First-principles data

Mg4Rh3Cu (R-3m) was studied in PET-OMat-S (machine-learned potential), where its elastic modulus C$_{44}$ equals 45.33 GPa, its VRH Poisson's ratio equals 0.282, its longitudinal sound velocity v$_l$ (polycrystalline) equals 5.208 km/s, its transverse wave speed c$_T$ in a polycrystalline solid equals 2.871 km/s and its Debye temperature derived from elastic moduli equals 385.1 K.